Simulation summary

[DFT (PBE)] pyrite-type platinum diphosphide, (0 0 1) slab, film 5.7 angstroms in thickness: IP = 5.39 eV
[PBEsol+D3(BJ)] trigonal In2PAs (space group P3m1, no. 156): calculated HOMO-LUMO energy gap ΔEHL = 0.000 eV
[rev-vdW-DF2] hexagonal MoNbSe4 (space group P-6m2, no. 187), Fe_Mo defect, sublattice concentration 1/4: ΔE_sub = 2.08 eV
[DFT (PBEsol)] Y2Al3SnSi (space group Cm), As substituting for Sn, 1 in 4: DOS near EF (about ±0.4 eV) = 0.288 states/eV per atom
[DFT-LDA] Y3Sc5N8 (space group Cmm2): calculated HOMO-LUMO energy gap ΔEHL = 0.000 eV
[PET-OMAD-S (machine-learned potential)] Au3In (space group Pmmn), (100) surface, 4.7 Å film: surface formation energy = 0.78 J/m²
[optB88-vdW] triclinic Al6InGeP6As2 (space group P1, no. 1), close dopant pair (remark: doubtful: it includes the strain energy of another functional's geometry): E_int of the pair (< 0 for attraction) = -0.059 eV
[DFT (PBEsol)] monoclinic In2GaAl3P3As3 (space group Cm, no. 8): V/N = 23.1 A^3/atom
[DFT-LDA] monoclinic HfPtSe2Te2 (space group Pm, no. 6), two-dimensional (2D) nanosheet, 1L: cleavage energy Ecl = 0.38 J/m²
[DFT (r2SCAN)] frohbergite (iron ditelluride), (0 1 0) slab, film 12.3 angstroms in thickness (remark: doubtful: it includes the strain energy of another functional's geometry): surface formation energy = 0.95 J/m²
[DFT (PBEsol)] orthorhombic HfZrTi2Si8 (space group Amm2, no. 38), V_Si⁰ defect (site 6 of 6), pure-element reservoirs, 36-atom supercell: energy of formation = 1.68 eV
[WC] Fe2AsCl, Te_Cl defect in a sheet, 25% Te-doped (remark: doubtful): workfunction = 5.11 eV
[LAK] tetragonal AlBN2 (space group P-4m2, no. 115), In_Al defect, sublattice concentration 1/8 (remark: doubtful: it includes the strain energy of another functional's geometry): ΔE_sub = 4.99 eV
[r2SCAN+D3(BJ)] triclinic Sn2S2SeTe (space group P1, no. 1), P_S defect (site 4 of 4), sublattice concentration 1/8: unit-cell edge length a = 3.831 Å, unit cell dimension b = 6.774 Å, c = 12.54 Å, average of the 3 shortest interatomic distances from the doping site = 2.599 Å, lattice volume change on a per-atom basis = -0.803 %
[DFT (PBE)] rhombohedral TlInP2 (space group R3m, no. 160), (11-20) slab, film 4.3 angstroms in thickness: CBM depth below vacuum = 3.89 eV
[rev-vdW-DF2] rhombohedral GeIn2Te4 (space group R3m, no. 160), Br_Te defect (next to 3 Ge and 3 In), 25% Br-doped: DOS near EF (about ±0.4 eV) = 0.370 states/eV per atom